Calculations on Hf4PdCu (P4/mmm) with r2SCAN+D3(BJ)-ATM yield a mean atomic volume of 18.7 Å3/atom.